{"compound": "TiTaN2", "space_group": "I41/amd", "system": "Rh_i, an ordered alloy", "method": "RPBE on r2SCAN geometries", "remark": "not checked against measurements", "dissolution energy of Rh, referenced to bulk Rh [eV]": 7.35}
{"compound": "single interstitial Ni atom in a-LaAlO3", "system": "charge 0, mean over cells' lowest sites", "method": "PBEsol on r2SCAN geometries", "remark": "not checked against measurements; a learned potential made the glass", "E_sol (ref. bulk Ni) [eV]": 1.53, "solution energy referenced to the isolated Ni atom [eV]": -3.93}
{"compound": "TiN", "space_group": "Fm-3m", "system": "Re_Ti", "method": "optB86b-vdW on r2SCAN geometries", "remark": "not checked against measurements", "heat of solution of rhenium (references: bulk Re and bulk Ti) [eV]": 4.63}
{"compound": "TiC", "space_group": "Fm-3m", "system": "Rh_C, rich limits set by the pure elements or spontaneous vacancies, ignoring other compounds", "method": "optB86b-vdW on r2SCAN geometries", "remark": "not checked against measurements", "dissolution energy of Rh from bulk Rh (Ti-rich) [eV]": 4.21, "dissolution energy of Rh from bulk Rh (C-rich) [eV]": 5.07}